DFT results

PET-OMat-S (machine-learned potential) run on NbSrO3 [Cmcm], pressurized to 5 GPa finished: enthalpy relative to the Pm-3m phase = 89.65 meV per atom
LDA run on cubic HfPbO3, at 4 GPa, starting from Pmmm finished: enthalpy relative to the Pm-3m phase = 0.00 meV per atom